DFT results

| compound | symmetry | system | functional | result |
|---|---|---|---|---|
| tungsten hemicarbide (W2C) | P-31m | S-for-C substitution (site 2 of 2), 1/9 substitution | r2SCAN+rVV10 | mean density of states in a window of roughly ±0.4 eV centred on E_F 0.554 states/eV per atom |
| C14 TaCo2 | P63/mmc | (10-10) surface, 12.2 Å film | GGA-PBEsol | surface energy σ 3.10 J/m² |